Calculated properties

At the r2SCAN level, the Ru-H pair (Ru on Cu's site and interstitial H) in Cu (Fm-3m) (108-site supercell) shows a d(Ru–H) in the lowest-energy structure found of 1.73 Å.